Formula	System	Method	Remark	log10 of the rate coefficient for molecular desorption in s⁻¹ at 150 °C
SiOCH, modeled as methylated amorphous SiO2 with 2.8 Si-CH3 and 1.4 OH per nm²	pentakis(dimethylamido)tantalum adsorbed on a full inhibitor layer of acetic acid (bound by AcOH + OH* → C2H3O2* + H2O; 0.7 per nm²), 1.45 nm² cell	transition-state theory on HSE06-D3(BJ)//r2SCAN+rVV10	not checked against measurements; one patch of a glass that a learned potential made; the slab may have a lower form; with estimated vibrations	11.8